Calculated properties

r²SCAN run on ordered CuS₀.₂₅Se₀.₂₅Te₀.₅ [P3m1] finished: volume = 21.5 Å^3/atom
r²SCAN run on NaLiZnTe₂ [P3m1] finished: volume = 26.3 Å^3/atom
r²SCAN run on CaZnW2O8 [I-4] finished: volume = 11.9 Å^3/atom
HISS run on ordered Cd₀.₅Hg₀.₂₅Zn₀.₂₅Te [P3m1] finished: volume = 33.2 Å^3/atom
MACE-MPA-0 (machine-learned potential) run on Na₂LiRhCl₆ [R3], uniaxial [0001] strain of -0.8% finished: volume = 24.7 Å^3/atom
r²SCAN+rVV10 run on ordered Sn₀.₆Ge₀.₄Se₂ [P-3m1] (remark: doubtful: it relaxed to a cell whose proportions differ from the given one's by over 8%) finished: volume = 24.9 Å^3/atom
PET-OMAD-S+D3(BJ) (machine-learned potential) run on TiSnO₄ [I-4m2] finished: volume = 12.5 Å^3/atom
r²SCAN+rVV10 run on Ge₃Si₆C [Cm] finished: volume = 18.7 Å^3/atom